## trigonal Zr2NbC2N (space group P-3m1, trigonal)
PET-OMAD-S (machine-learned potential) results
remark: without LO-TO splitting
highest phonon wavenumber at q = 0 (without LO–TO splitting): 626 cm^-1

## tetragonal sodium silver chloride NaAgCl2 (space group P4/mmm, tetragonal)
PET-OMAD-S (machine-learned potential) results
remark: without LO-TO splitting
highest phonon wavenumber at q = 0 (without LO–TO splitting): 216 cm^-1

## Ga2AlP2As (space group Cm)
SevenNet-0 (machine-learned potential) results
remark: without LO-TO splitting
highest phonon wavenumber at q = 0 (without LO–TO splitting): 387 cm^-1

## tetragonal intermetallic FeNiZnSn (space group P4mm, tetragonal)
MACE-MPA-0 (machine-learned potential) results
remark: doubtful: it relaxed to a cell whose proportions differ from the given one's by over 8%; without LO-TO splitting
highest phonon wavenumber at q = 0 (without LO–TO splitting): 177 cm^-1

## orthorhombic CoNiGeSi (space group Pmc21, orthorhombic)
PET-OMat-S (machine-learned potential) results
remark: without LO-TO splitting
highest phonon wavenumber at q = 0 (without LO–TO splitting): 385 cm^-1

## TaNbP2 (space group Pc)
DFT (PBEsol) results
remark: without LO-TO splitting
highest phonon wavenumber at q = 0 (without LO–TO splitting): 416 cm^-1

## Ni2GeSi (space group Pmc21)
DFT (PBE) results
remark: without LO-TO splitting
highest phonon wavenumber at q = 0 (without LO–TO splitting): 364 cm^-1

## orthorhombic intermetallic Fe3CoPdNi (space group Amm2, orthorhombic)
PET-OMat-S (machine-learned potential) results
remark: without LO-TO splitting
highest phonon wavenumber at q = 0 (without LO–TO splitting): 277 cm^-1

## rhombohedral cadmium zinc sulfide CdZn4S5 (space group R3m, rhombohedral)
PET-MAD-S 1.6 (machine-learned potential) results
remark: without LO-TO splitting
highest phonon wavenumber at q = 0 (without LO–TO splitting): 346 cm^-1

## Au3AgIn (space group P3m1)
DFT (PBE) results
remark: without LO-TO splitting
highest phonon wavenumber at q = 0 (without LO–TO splitting): 144 cm^-1

## CdMnTe2 (space group P-3m1)
PET-OMat-S (machine-learned potential) results
remark: without LO-TO splitting
highest phonon wavenumber at q = 0 (without LO–TO splitting): 143 cm^-1

## orthorhombic platinum palladium silicide PtPdSi2 (space group Pmc21, orthorhombic)
DFT (PBE) results
remark: without LO-TO splitting
highest phonon wavenumber at q = 0 (without LO–TO splitting): 378 cm^-1

## MnFePdNi (space group P4mm)
DFT (PBEsol) results
remark: without LO-TO splitting
highest phonon wavenumber at q = 0 (without LO–TO splitting): 266 cm^-1

## monoclinic InGaSSe (space group Cm, monoclinic)
PET-OMAD-S+D3(BJ) (machine-learned potential) results
remark: without LO-TO splitting
highest phonon wavenumber at q = 0 (without LO–TO splitting): 320 cm^-1

## trigonal cadmium mercury zinc sulfide CdHgZnS3 (space group P3m1, trigonal)
Stillinger-Weber (force field) results
remark: without LO-TO splitting
highest phonon wavenumber at q = 0 (without LO–TO splitting): 444 cm^-1

## trigonal intermetallic TiCoNi2Al2 (space group P3m1, trigonal)
EAM (force field) results
remark: without LO-TO splitting
highest phonon wavenumber at q = 0 (without LO–TO splitting): 286 cm^-1

## monoclinic yttrium scandium indium nitride YSc3In2N6 (space group C2/m, monoclinic)
DFT (PBEsol) results
remark: without LO-TO splitting
highest phonon wavenumber at q = 0 (without LO–TO splitting): 602 cm^-1

## CuGaSSe (space group Cc)
DFT (PBEsol) results
remark: without LO-TO splitting
highest phonon wavenumber at q = 0 (without LO–TO splitting): 335 cm^-1

## orthorhombic ThFe2CSi (space group Cmcm, orthorhombic)
MACE-MPA-0 (machine-learned potential) results
remark: without LO-TO splitting
highest phonon wavenumber at q = 0 (without LO–TO splitting): 687 cm^-1

## trigonal In6PSb5 (space group P-3m1, trigonal)
PET-OMAD-S (machine-learned potential) results
remark: without LO-TO splitting
highest phonon wavenumber at q = 0 (without LO–TO splitting): 164 cm^-1

## tetragonal Zn5S4Te (space group I-4m2, tetragonal)
Stillinger-Weber (force field) results
remark: without LO-TO splitting
highest phonon wavenumber at q = 0 (without LO–TO splitting): 457 cm^-1

## orthorhombic indium gallium aluminum phosphide InGa2Al2P5 (space group Imm2, orthorhombic)
PET-OMAD-S (machine-learned potential) results
remark: without LO-TO splitting
highest phonon wavenumber at q = 0 (without LO–TO splitting): 452 cm^-1

## NiVTe4 (space group P21/m)
PET-OMat-S (machine-learned potential) results
remark: without LO-TO splitting
highest phonon wavenumber at q = 0 (without LO–TO splitting): 277 cm^-1

## rhombohedral intermetallic FeCo6 (space group R-3m, rhombohedral)
MEAM (force field) results
remark: without LO-TO splitting
highest phonon wavenumber at q = 0 (without LO–TO splitting): 351 cm^-1

## tetragonal Cu2STe (space group P4mm, tetragonal)
PBE+D3(BJ) results
remark: without LO-TO splitting
highest phonon wavenumber at q = 0 (without LO–TO splitting): 288 cm^-1

## SnGeSSe3 (space group Cm)
PET-OMAD-S+D3(BJ) (machine-learned potential) results
remark: without LO-TO splitting
highest phonon wavenumber at q = 0 (without LO–TO splitting): 305 cm^-1

## monoclinic magnesium zinc bromide MgZnBr4 (space group C2/m, monoclinic)
PET-OMAD-S+D3(BJ) (machine-learned potential) results
remark: without LO-TO splitting
highest phonon wavenumber at q = 0 (without LO–TO splitting): 288 cm^-1

## rhombohedral gallium aluminum antimonide Ga4AlSb5 (space group R3m, rhombohedral)
PET-MAD-S 1.6 (machine-learned potential) results
remark: without LO-TO splitting
highest phonon wavenumber at q = 0 (without LO–TO splitting): 319 cm^-1

## Ti5Te2Se2 (space group C2/m)
PET-OMat-S (machine-learned potential) results
remark: without LO-TO splitting
highest phonon wavenumber at q = 0 (without LO–TO splitting): 293 cm^-1

## orthorhombic Hg2Zn3S4Se (space group Imm2, orthorhombic)
PET-MAD-S 1.6 (machine-learned potential) results
remark: without LO-TO splitting
highest phonon wavenumber at q = 0 (without LO–TO splitting): 299 cm^-1

## rhombohedral yttrium scandium chloride YScCl6 (space group R3, rhombohedral)
PET-OMAD-S+D3(BJ) (machine-learned potential) results
remark: without LO-TO splitting
highest phonon wavenumber at q = 0 (without LO–TO splitting): 319 cm^-1

## cubic intermetallic DyLaCdZn (space group F-43m, cubic)
SevenNet-l3i5 (machine-learned potential) results
remark: without LO-TO splitting
highest phonon wavenumber at q = 0 (without LO–TO splitting): 104 cm^-1